Simulation summary

| crystal | space group | case | functional | remark | result |
|---|---|---|---|---|---|
| thortveitite-type Ca2As2O7 | C2/m | Se substituting for O (site 1 of 3), 1 in 21 | DFT-PBEsol | doubtful: the cell's symmetry or starting geometry may have kept it from a lower structure | substitution energy 3.65 eV |
| (010)-oriented BaC2 surface | C2/c, No. 15 | 9.4 Å film | optB88-vdW | doubtful: it includes the strain energy of another functional's geometry | surface energy 0.82 J/m² |
| BiGe2Te3Y6 | C2/m, No. 12 | neutral yttrium-site vacancy (next to 3 Ge and 3 Te), 36-atom cell | DFT-r2SCAN | - | mean outward shift of the defect site's first shell of neighbours 0.057 Å; largest shift of a host atom 0.073 Å |
| LaRuRhSiP | C2 | - | DFT-PBEsol | - | density of states within about 0.4 eV of the Fermi level 0.468 states/eV per atom; energy of mixing from LaRu2SiP and LaRh2SiP in the I4mm structure -1.127 meV/atom |